Computed values

[r2SCAN] CuCrTe2 in R3m: theoretical VBM–CBM gap = 0.00 eV
[r²SCAN+rVV10] Cs2TlNbTe4 in Fddd: theoretical VBM–CBM gap = 1.78 eV
[HSE06] K2SrP4O12 in I-4: theoretical VBM–CBM gap = 7.64 eV
[HSE06] Cs3AuPb5 in P63/mmc: theoretical VBM–CBM gap = 1.19 eV
[r²SCAN+rVV10] Y(NH2)Te in Pnma: theoretical VBM–CBM gap = 1.92 eV
[HSE06] Li2Al2SeS3 in Pc: theoretical VBM–CBM gap = 4.97 eV
[r2SCAN] Rh2ZrIn in Fm-3m: theoretical VBM–CBM gap = 0.00 eV
[r2SCAN] SrBCF in Cmce: theoretical VBM–CBM gap = 1.16 eV